{"compound": "Cu", "space_group": "Fm-3m, cubic", "system": "atomic boron adsorbed on the (111) surface, (557) vicinal, no reconstruction, 12.4 Å terraces separated by close-packed, square-microfaceted A steps, one B every 7.6 Å along the step direction, bound to 4 terrace Cu midway between steps", "method": "DFT-PBEsol", "remark": "converged only to about 0.04 eV", "change in the work function from the clean surface's [eV]": 0.08}